DFT results

## As2GaSb (R-3m, rhombohedral)
HSE06 results
remark: without LO-TO splitting
highest zone-center phonon frequency: 181 cm⁻¹

## CdPb3S5Sn (R3m, rhombohedral), uniaxial strain ε = -0.5% along [0001]
HSE06 results
remark: without LO-TO splitting
highest zone-center phonon frequency: 247 cm⁻¹

## ClF5TiZr (I4mm, tetragonal)
r2SCAN results
remark: not the ground state
density: 2.937 g/cm³
mean distance to the nearest neighbour: 2.085 Å
lattice constant a: 5.762 Å
lattice constant c: 9.180 Å
mean distance from F to its 2 nearest neighbours: 2.060 Å
mean distance from Cl to its 2 nearest neighbours: 2.466 Å

## RhAsSe (P213)
PBEsol results
volume: 17.3 Å³ per atom

## Mg6BeSe3Te4 (R3m)
HSE06 results
formation energy: -1.08 eV per atom

## La2S3 (Fddd)
PBEsol results
lowest optical phonon at the zone centre (negative if imaginary): 28.79 cm⁻¹
mean electronic relative permittivity: 5.578
long-wavelength refractive index (mean over directions): 2.362
experiment: La2S3 (phase not stated): refractive index 2.85 (at 589 nm, only one index listed); La2S3 (γ, Th3P4-defect structure, I-43d): electronic permittivity 7

## HfTe3 (P21/m)
HSE06+D3(BJ) results
density of states within about 0.4 eV of the Fermi level: 0.190 states/eV per atom

## ZrHfNbN3 (P3m1), -2.25% biaxial strain in the (0001) plane
PBEsol results
lowest optical phonon at the zone centre (negative if imaginary): 126.0 cm⁻¹

## N2TaTi (P-3m1, trigonal), at the lattice parameters of HfTaN2
LDA results
density of states within about 0.2 eV of the Fermi level: 0.575 states/eV per atom
mean Fermi velocity: 3.406 10⁵ m/s

## MgZnO2 (P4/nmm), -1.5% uniaxial strain along [100]
PBEsol results
volume: 9.5 Å³ per atom

## AgCoSn2 (P-3m1, trigonal)
PBEsol results
elastic constant C13: 73.78 GPa
elastic constant C33: 165.9 GPa
elastic constant C44: 53.82 GPa
Drude plasma energy (mean over directions): 5.529 eV
Drude plasma energy (in the basal plane): 6.410 eV
Drude plasma energy (along c): 3.087 eV

## Ru3Si2W (P4/mmm, tetragonal)
rev-vdW-DF2 results
density of states within about 0.2 eV of the Fermi level: 0.370 states/eV per atom